[PBEsol] K3NaZn2Sn2 (Pm), neutral K vacancy (site 3 of 3), 32-atom cell (remark: doubtful: the moment doesn't fit the electron count, so bands are partly filled on this k-mesh): net spin magnetisation per cell = 0.581 Bohr magnetons, largest local spin magnetic moment μ_spin = 0.050 Bohr magnetons
[r²SCAN] Ti3TaSn2 (P-3m1), (10-10) surface, 4.0 Å film: work function φ = 4.45 eV
[PBEsol] Co1 Mo1 Ni2 (I4/mmm, No. 139), neutral H in an interstitial position, 36-atom supercell: N(E) within ~0.4 eV of EF = 1.002 states/eV per atom
[PET-MAD-S 1.6 (machine-learned potential)] Mo8 Ta1 (I4/mmm, No. 139): V/N = 16.0 Å³ per atom
[HSE06] (100)-oriented Bi1 In3 Se1 surface (P2₁/m, No. 11), 13.0 Å thick film: theoretical E_gap = 0.00 eV
[LDA] ordered GaTe₀.₅Se₀.₅ (Pnma, No. 62), 2D slab, layer count 1: electron affinity (EA) = 3.99 eV
[r²SCAN] Au4 Ta1 (C2/m, No. 12), Cr at the Ta position, 1 out of 6: N(E) within ~0.4 eV of EF = 0.523 states/eV per atom, spin polarization near EF = 5.61 %, net spin magnetisation per cell = 4.557 Bohr magnetons, largest local spin magnetic moment μ_spin = 3.957 Bohr magnetons
[r²SCAN] Cu3 Ga4 Pd1 Y2 (C222, No. 21), Si at the Ga position (site 3 of 3), 1 out of 12: ΔE_sub = -0.48 eV
[HSE06] Au2 Nb2 Rh1 (Immm, No. 71), neutral Nb-on-Rh antisite, supercell size: 35 atoms, reference: pure elements (remark: doubtful: it includes the strain energy of another functional's geometry): formation energy = 2.11 eV
[PET-MAD-S 1.6 (machine-learned potential)] Al1 As3 Ga5 N3 (P31m, No. 157): lowest Γ-point phonon frequency excluding acoustic modes (imaginary reported as negative) = 94.11 1/cm
[r²SCAN] Pu4O4ICl3 (I4mm): largest local spin magnetic moment μ_spin = 4.451 Bohr magnetons
[BEEF-vdW] (100)-oriented Fe2 Mn1 Ni1 surface (I4/mmm, No. 139), 5.2 Å thick film (remark: doubtful): work function φ = 4.63 eV
[HSE06] Ag2 Ga1 Ge1 Sr1 (I4mm, No. 107): N(E) within ~0.4 eV of EF = 0.330 states/eV per atom
[r²SCAN] Rb2NaHgF6 (Fm-3m), In substituting for Hg, 1 in 4: a-axis length = 8.748 Å, average bond length at the dopant site (6 nearest neighbors) = 2.082 Å, relative change in mean atomic volume = -0.938 %
[HSE06] Al1 Cs1 Se2 (C2/c, No. 15): a-axis length = 7.921 Å, unit cell dimension b = 12.83 Å, unit-cell parameter c = 6.060 Å, ρ = 3.709 g/cm3, mean nearest-neighbour distance = 2.753 Å, conventional unit cell angle β = 112.4 degrees
[TM] Ca2NH (R-3m), neutral H vacancy, 28-atom cell: net spin magnetisation per cell = 1 Bohr magnetons, largest local spin magnetic moment μ_spin = 0.020 Bohr magnetons
[rVV10] sulphotsumoite (Bi₃Te₂S), Mg at the Bi position (next to 6 Te), 1 out of 18 (remark: doubtful): ΔE_sub = -0.95 eV
[rev-vdW-DF2] ordered Sn₀.₅Ge₀.₅S₀.₅Se₀.₅ (P2₁/m, No. 11), 2D slab, layer count 1: formation energy = -0.36 eV/atom
[r2SCAN+rVV10+SOC] Pb4Sn2S3Se3 (Pmm2), neutral S vacancy (site 1 of 3), 24-atom cell, from the pure elements (remark: doubtful: it includes the strain energy of another functional's geometry): formation energy = 2.29 eV
[PBEsol] ordered BaIn₀.₅Ga₁.₅O₄ (R3̄m, No. 166): V/N = 14.0 Å³ per atom
[PBEsol] ordered ZnSiP₁.₅As₀.₅ (C2, No. 5), Se at the As position, 1 out of 4: theoretical width of the largest electronic gap close to EF = 0.937 eV, theoretical E_gap (HOMO-LUMO) = 0.000 eV
[r2SCAN+D3(BJ)-ATM] Ca1 Ge4 Rh4 Y1 (P4/mmm, No. 123), Zr at the Y position, 1 out of 4: ΔE_sub = 1.26 eV
[vdW-DF2] SrLaY2Co (P2/m), Sc substituting for La, 1 in 6 (remark: doubtful: it includes the strain energy of another functional's geometry): ΔE_sub = 0.25 eV
[r2SCAN+rVV10] (110)-oriented Ir5 Ta1 W4 surface (P4/mmm, No. 123), 5.9 Å thick film: N(E) within ~0.2 eV of EF = 0.884 states/eV per atom
[v2-sregTM] Ba1 Cd1 Se4 Ti1 (P2₁/m, No. 11): theoretical E_gap = 1.45 eV
[SevenNet-l3i5 (machine-learned potential)] Ga1 Hf1 Ni2 Sb1 Zr1 (Fdd2, No. 43): polycrystalline transverse sound velocity = 2.070 km/s, ΘD (elastic) = 262.6 K
[PBEsol] Cd1 Mg2 S6 Zn3 (P31m, No. 157): ρ = 3.589 g/cm3, mean nearest-neighbour distance = 2.359 Å, a-axis length = 6.757 Å, unit-cell parameter c = 6.430 Å, average distance from Mg to its 4 nearest neighbors = 2.413 Å, average distance from Cd to its 4 nearest neighbors = 2.499 Å
[HSE06] (100)-oriented Al1 Ru3 Sc2 surface (Cmmm, No. 65), 10.8 Å thick film: work function φ = 4.27 eV
[TM] HfTaSi, (001) film, about 7 Å thick (on the ordered crystal's own axes): N(E) within ~0.2 eV of EF = 0.600 states/eV per atom
[HSE06] Ca8 In2 Pt1 (P1̄, No. 2), Ga at the In position, 1 out of 6: N(E) within ~0.4 eV of EF = 0.569 states/eV per atom
[revTPSS] Ca2Au10AlGa (P-4m2): N(E) within ~0.4 eV of EF = 0.348 states/eV per atom
[optPBE-vdW] LiNbO3-type ZnGeO3 (R3c), Fe substituting for Zn, 1 in 8: net spin magnetisation per cell = 4.074 Bohr magnetons, largest local spin magnetic moment μ_spin = 3.574 Bohr magnetons